{"compound": "BH2N(C(CH3)(NCH3))(CH3) surface species on ruthenium (0001)", "method": "detailed balance with unit sticking on r2SCAN+rVV10//rev-vdW-DF2", "remark": "the same calculation in rev-vdW-DF2 missed its lab check on binding energies", "log10(kd/s⁻¹) for desorption at 200 °C": -22.1, "log10(kd/s⁻¹) for desorption at 300 °C": -14.6, "log10(kd/s⁻¹) for desorption at 400 °C": -9.4}
{"compound": "amorphous HfO2 with 6.7 OH per 100 Å² of surface", "system": "reaction O-H* + HfCp2Cl2 → O-Hf(C5H5)Cl2* + CpH (HfCp2Cl2 = dichlorobis(cyclopentadienyl)hafnium) at a full inhibitor layer of acetic acid (bound by AcOH + OH* → C2H3O2* + H2O; 6.7 per nm²), less one molecule per cell,, 1.19 nm² periodic slab, gas held at 10 Pa", "method": "transition-state theory on optB88-vdW//r2SCAN+rVV10", "remark": "not checked against measurements; a surface atom is drawn up, over an unknown barrier; from a constrained structure, not a true saddle; one patch of a glass that a learned potential made; the true top may be higher; with estimated vibrations", "Arrhenius activation energy at 250 °C, relative to the adsorbed state [eV]": 1.47, "log k (base 10, k in s⁻¹) for the surface reaction from the adsorbed state at 250 °C": -2.6, "log10 kr (reverse reaction, kr in s⁻¹) at 250 °C": -4.6, "log10 of the reaction probability at 250 °C": -12.0}
{"compound": "methylated amorphous SiO2 (a model of SiOCH), with 2.8 Si-CH3 and 1.4 OH per nm², carrying the product of O-H* + Ru(PhEt)(Et-chd) → O-Ru(PhEt)(Et-chd·H)*", "system": "reaction Ru(PhEt)(Et-chd·H)* + H2 → Ru(Et-chd·H)(H2)* + PhEt (with further changes of bonds), 1.45 nm² periodic slab, gas held at 10 Pa", "method": "transition-state theory on rev-vdW-DF2//r2SCAN+rVV10", "remark": "not checked against measurements; a lower path may exist; a structure isn't fully relaxed; an unconfirmed saddle; one patch of a glass that a learned potential made; other bonds change too; the saddle may be that of another motion; the slab may have a lower form; with estimated vibrations", "log10 of the net rate per site in s⁻¹ at 150 °C, for this reaction in the absence of competing ones": -11.5, "log10 of the net rate per site in s⁻¹ at 250 °C, for this reaction in the absence of competing ones": -8.8, "log10 of the net rate per site in s⁻¹ at 350 °C, for this reaction in the absence of competing ones": -6.9, "log10 of the net rate per site in s⁻¹ at 450 °C, for this reaction in the absence of competing ones": -5.5}
{"compound": "Ir(111) slab with a SiCl adsorbate layer", "system": "supercell area of 1.03 nm²", "method": "rev-vdW-DF2", "E_f/adsorbate (mean) at 7.8 per nm², gas references SiH4, HCl and H2 [eV]": -2.84, "E_f/adsorbate (mean) at 8.7 per nm², gas references SiH4, HCl and H2 [eV]": -2.64, "E_f/adsorbate (mean) at 9.7 per nm², gas references SiH4, HCl and H2 [eV]": -2.40}
{"compound": "one Mo atom on a substrate-free 1T-HfS2 single layer with an isolated S vacancy in the upper atomic plane of S", "system": "as adsorbed, bottom-side approach", "method": "r2SCAN+rVV10", "Bader partial charge of molybdenum [e]": 0.30, "site-projected moment of Mo (Hirshfeld scheme) [μB]": 1.46, "N↑ − N↓ [μB]": 2, "nearest-neighbor Mo–S distance [Å]": 2.33, "nearest-neighbor Mo–Hf distance [Å]": 2.85}
{"compound": "polar orthorhombic (Pca21) ZrO2 with N on 3.12% of the anion sites and compensating vacancies on 1.56% of the O sites", "system": "(111) film at -2% biaxial strain, Zr32O61N2 cell", "method": "LDA", "remark": "not checked against measurements", "average clamped static dielectric constant": 24.6, "out-of-plane static dielectric constant at fixed strain": 25.3, "mean optical dielectric constant": 5.59, "clamped static relative permittivity along a (long axis)": 20.6, "static dielectric constant along b at fixed strain": 24.9, "static dielectric constant parallel to the polarization axis c at constant strain": 28.4}
{"compound": "intermediate formed when AlF3 undergoes gas-phase ligand exchange with AlCl3 to yield AlClF2 and AlCl2F", "system": "singlet state, after bond formation but before bond cleavage", "method": "ωB97M-V//ωB97X-D3(BJ)", "remark": "not checked against measurements", "enthalpy minus the summed enthalpies of the isolated reactants, all at 298 K [kJ mol⁻¹]": -169.6}
{"compound": "Al2O3 on Al0.25Ga0.75N(0001)", "system": "Al atom (bonded to 2 O at 1.78 to 1.87 Å and 2 N at 1.79 to 1.85 Å; 1.7 Å from the defect's centre; 0.7 Å into the amorphous Al2O3 from the interface at the N face (000-1) of Al0.25Ga0.75N) at an O vacancy (charge 0; 1.1 Å into the amorphous Al2O3 from the interface at the N face (000-1) of Al0.25Ga0.75N) in a stack", "method": "HSE06", "remark": "one small model of the interface; the glass has partly ordered; atoms move off their sites", "IAO partial charge on Al in the ground state [e]": 1.18}